DFT results

BaRh3Sn2 [P6/mmm], under biaxial strain of -1% in the (11-20) plane; DFT-LDA; calculated band gap 0.0 eV